Pd2GeSi [P4mm] by rSCAN (remark: doubtful: it includes the strain energy of another functional's geometry) => formation energy per atom -0.37 eV/atom